PbSb4Te4 (P-3m1)
functional: r2SCAN
energy of formation: -0.17 eV/atom

CsLiS (#129)
functional: r2SCAN
energy of formation: -1.38 eV/atom